Simulation summary

crystal, symmetry, method, volume [Å3/atom]
CdH4O2Br2, C2/m, GGA-PBEsol, 17